{"formula": "trigonal ZrMoSi2C4", "sg": "#156", "xc": "HISS", "volume per atom [A^3/atom]": 12.2}
{"formula": "triclinic C6H3F5O3Se", "sg": "#2", "case": "1 GPa", "xc": "r2SCAN+D3(BJ)", "volume per atom [A^3/atom]": 10.6}